crystal, system, theory, "mean Al–N anchoring bond length, pre-kick [Å]", intra-group Al-O bond length in the unkicked structure [Å], intra-group O-H bond length in the unkicked structure [Å], Σq_Bader of the group before the kick [e], Bader partial charge on the recoil aluminum atom before it is kicked [e], average net atomic charge (Bader) per N atom bonded to it before the recoil is applied [e]
"AlN(0001) with every top Al capped, three quarters by OH and one quarter by H2O", "recoil ejection of Al(OH) from the surface, T = 0 K, supercell area 1.00 nm², outward normal recoil of the whole Al(OH) species, with its Al atom 2.28 Å deeper than the topmost atom and 3 Al–N bonds to the surface", DFT-r2SCAN, 1.90, 1.75, 0.96, 1.58, 2.41, -2.39